formula, symmetry, case, functional, remark, result
BeZnSi2As4, "I-4, #82", "Va_As, in the growth that favours it most", r2SCAN with HSE06 band edges, -, defect formation enthalpy with the Fermi energy at midgap 2.47 eV
SrMgSi, Pnma, Si vacancy, r2SCAN with HSE06 band edges, further charges may be stable, unpaired electron number in the q = +2 state 0.00; unpaired electron number in the q = +1 state 1
HgBeS2, Pna21, Co on Hg's site, r2SCAN with HSE06 band edges, further charges may be stable, unpaired electron number in the q = +1 state 4; unpaired electron number in the q = 0 state 3; unpaired electron number in the q = -1 state 2
BaLa2In2O7, "P4_2/mnm, #136", Mg_La, r2SCAN with HSE06 band edges, further charges may be stable, photoluminescence linewidth at 300 K for recombination of a conduction-band electron with the defect in charge state 0 0.63 eV